Task: estimate the DFT-r2SCAN result for Ba4 O10 Zr3 in I4/mmm, no. 139.
Answer: electrons per atom (filled shells, Ba 5p) 5.9, band centre from the valence band top (filled shells, Ba 5p) -10.63 eV, electrons per atom (filled shells, Zr 4d) 1.9, band centre from the valence band top (filled shells, Zr 4d) -2.61 eV, electrons per atom (filled shells, O 2p) 5.1 and band centre from the valence band top (filled shells, O 2p) -1.52 eV

Task: estimate the DFT-r2SCAN result for Au2 Ga9 La3 in Immm, no. 71.
Answer: electrons per atom (filled shells, Ga 4s) 1.1, band centre from the Fermi level (filled shells, Ga 4s) -6.54 eV, electrons per atom (filled shells, Ga 4p) 2.0 and band centre from the Fermi level (filled shells, Ga 4p) -3.33 eV

Task: estimate the DFT-r2SCAN result for Ag2 Ga2 Y5 in Cmce, no. 64.
Answer: electrons per atom (filled shells, Y 4d) 2.0, band centre from the Fermi level (filled shells, Y 4d) -1.54 eV, electrons per atom (filled shells, Ag 4d) 9.7, band centre from the Fermi level (filled shells, Ag 4d) -5.15 eV, electrons per atom (filled shells, Ga 4s) 1.1 and band centre from the Fermi level (filled shells, Ga 4s) -6.23 eV

Task: estimate the DFT-r2SCAN result for Ag1 Au1 Y2 in Fm-3m, no. 225.
Answer: electrons per atom (filled shells, Y 4d) 2.1, band centre from the Fermi level (filled shells, Y 4d) -2.27 eV, electrons per atom (filled shells, Ag 4d) 9.7, band centre from the Fermi level (filled shells, Ag 4d) -5.32 eV, electrons per atom (filled shells, Au 5d) 9.6 and band centre from the Fermi level (filled shells, Au 5d) -5.01 eV

Q: What does r2SCAN+U give for Fe1 O7 P2 Zn1 in P-1, no. 2?
A: The electrons per atom (filled shells, O 2p) is 5.0 and the band centre from the valence band top (filled shells, O 2p) is -4.55 eV.

Task: estimate the DFT-r2SCAN result for Cu4 Ir1 La1 in Cmmm, no. 65.
Answer: electrons per atom (filled shells, La 5d) 2.3, band centre from the Fermi level (filled shells, La 5d) -3.21 eV, electrons per atom (filled shells, La 4f) 0.2, band centre from the Fermi level (filled shells, La 4f) -2.27 eV, electrons per atom (filled shells, Ir 5d) 8.2 and band centre from the Fermi level (filled shells, Ir 5d) -2.48 eV

Q: What does r2SCAN+U give for Mo2O3F in Cmcm?
A: The electrons per atom (filled shells, Mo 4d) is 3.9, the band centre from the Fermi level (filled shells, Mo 4d) is -4.09 eV, the electrons per atom (filled shells, O 2p) is 4.9, the band centre from the Fermi level (filled shells, O 2p) is -4.82 eV, the electrons per atom (filled shells, F 2p) is 5.6 and the band centre from the Fermi level (filled shells, F 2p) is -7.83 eV.

Q: What does DFT-r2SCAN give for Zr4Co4Si7 in I4/mmm?
A: The electrons per atom (filled shells, Zr 4d) is 3.3, the band centre from the Fermi level (filled shells, Zr 4d) is -2.61 eV, the electrons per atom (filled shells, Co 3d) is 8.0, the band centre from the Fermi level (filled shells, Co 3d) is -2.20 eV, the electrons per atom (filled shells, Si 3p) is 2.9 and the band centre from the Fermi level (filled shells, Si 3p) is -4.12 eV.

Task: estimate the r2SCAN+rVV10 result for Al1 Bi2 Ga1 in I-42d, no. 122.
Answer: electrons per atom (filled shells, Bi 6p) 3.4 and band centre from the Fermi level (filled shells, Bi 6p) -2.88 eV

Q: What does DFT-r2SCAN give for Ga2 Rh4 Y1 Zn1 in P4/mmm, no. 123?
A: The electrons per atom (filled shells, Y 4d) is 2.2, the band centre from the Fermi level (filled shells, Y 4d) is -3.20 eV, the electrons per atom (filled shells, Rh 4d) is 8.5, the band centre from the Fermi level (filled shells, Rh 4d) is -2.46 eV, the electrons per atom (filled shells, Zn 3d) is 10 and the band centre from the Fermi level (filled shells, Zn 3d) is -7.12 eV.

Q: What does r2SCAN+rVV10 give for KNi2Te3 in P-3m1?
A: The electrons per atom (filled shells, K 3p) is 6.0, the band centre from the valence band top (filled shells, K 3p) is -14.75 eV, the electrons per atom (filled shells, Ni 3d) is 8.9, the band centre from the valence band top (filled shells, Ni 3d) is -1.82 eV, the electrons per atom (filled shells, Te 5s) is 1.8 and the band centre from the valence band top (filled shells, Te 5s) is -11.55 eV.

Q: What does DFT-r2SCAN give for Co1 Ga1 Sn1 in C2/m, no. 12?
A: The electrons per atom (filled shells, Sn 5s) is 1.4, the band centre from the Fermi level (filled shells, Sn 5s) is -7.37 eV, the electrons per atom (filled shells, Sn 5p) is 2.5 and the band centre from the Fermi level (filled shells, Sn 5p) is -4.05 eV.

Task: estimate the DFT-r2SCAN result for Ca2Pt6Si3 in P-62m.
Answer: electrons per atom (filled shells, Pt 5d) 9.1, band centre from the Fermi level (filled shells, Pt 5d) -3.61 eV, electrons per atom (filled shells, Si 3p) 2.9 and band centre from the Fermi level (filled shells, Si 3p) -4.24 eV

Q: What does DFT-r2SCAN give for Mg1 Ti1 Zr3 in C2/m, no. 12?
A: The electrons per atom (filled shells, Zr 4d) is 3.3, the band centre from the Fermi level (filled shells, Zr 4d) is -1.34 eV, the electrons per atom (filled shells, Ti 3d) is 2.8 and the band centre from the Fermi level (filled shells, Ti 3d) is -1.20 eV.

Q: What does DFT-r2SCAN give for Al2 Cs2 O7 Sb2 in P-3m1, no. 164?
A: The electrons per atom (filled shells, Cs 5p) is 5.9, the band centre from the valence band top (filled shells, Cs 5p) is -6.56 eV, the electrons per atom (filled shells, Al 3p) is 0.7, the band centre from the valence band top (filled shells, Al 3p) is -3.01 eV, the electrons per atom (filled shells, Sb 5s) is 1.4 and the band centre from the valence band top (filled shells, Sb 5s) is -5.56 eV.

Task: estimate the DFT-r2SCAN result for Ca1 Mg6 Zr1 in P-6m2, no. 187.
Answer: electrons per atom (filled shells, Zr 4d) 4.0 and band centre from the Fermi level (filled shells, Zr 4d) -0.93 eV